Simulation summary

formula; space group; functional; calculated absorption edge offset above Eg [eV]; E_onset (direct absorption, α = 10/μm) [eV]; α_direct at λ = 589 nm [per μm]; ideal solar conversion efficiency of a 0.5 micron thick PV cell without phonon-assisted absorption [%]
CaTi3(BO3)4; C2; r2SCAN+U shifted to the HSE06 gap; 0.00; 1.62; 0.00; 10.7
MgGeSe2; P-3m1; r2SCAN shifted to the HSE06 gap; 0.38; 2.40; 7.8; 24.3